Calculated properties

r²SCAN+rVV10 run on K2AuI3Br2 [P-1, triclinic] (remark: doubtful: it includes the strain energy of another functional's geometry) finished: K2AuI5–K2AuBr5 mixing energy (C2/m endmembers as reference) = -0.688 meV/atom
PBEsol run on K2AuIBr4 [C2/m, monoclinic] finished: K2AuI5–K2AuBr5 mixing energy (C2/m endmembers as reference) = 2.797 meV/atom